When CsCo2PuCl8 in R32 is calculated with r2SCAN+U, the computed band gap is 1.69 eV. We ran DFT-HSE06 on C16H12N4S2 in P-1 and found that its computed band gap is 2.70 eV. When Mg5Ir6Si in Immm is calculated with DFT-HSE06, the computed band gap is 0.00 eV. When Ti3PdPt2Zn2Al in Amm2 is calculated with DFT-r2SCAN, the computed band gap is 0.00 eV. When SmRuAsO in P4/nmm is calculated with DFT-HSE06 (remark: 4f levels left out), the computed band gap is 0.00 eV. We ran DFT-HSE06 on CaMn(HAsO4)2·2H2O in P-1 and found that its computed band gap is 4.15 eV. We ran DFT-r2SCAN on V4Fe3Ru in P4/mmm and found that its computed band gap is 0.00 eV. We ran DFT-HSE06 on ZnAl2Br8 in C2/m and found that its computed band gap is 4.60 eV. We ran DFT-HSE06 on GdDyS2Cl2 in Pmm2 (remark: 4f levels left out) and found that its computed band gap is 3.79 eV. When K2(SH)(SeH) in Pm is calculated with DFT-HSE06, the computed band gap is 4.05 eV. When Ba2Pd3ZnSb4 in P-4m2 is calculated with DFT-HSE06, the computed band gap is 0.00 eV. We ran DFT-HSE06 on Tl3Cu2Cl4F2 in I4/mmm and found that its computed band gap is 0.00 eV. When Cs3CrSe2S2 in Fmm2 is calculated with r2SCAN+rVV10, the computed band gap is 0.00 eV. We ran DFT-r2SCAN on Cu5P in C2/m and found that its computed band gap is 0.00 eV. We ran DFT-HSE06 on Ni3Pd2Pt6 in P-1 and found that its computed band gap is 0.00 eV. We ran DFT-r2SCAN on CsCl-type MnRh and found that its computed band gap is 0.00 eV.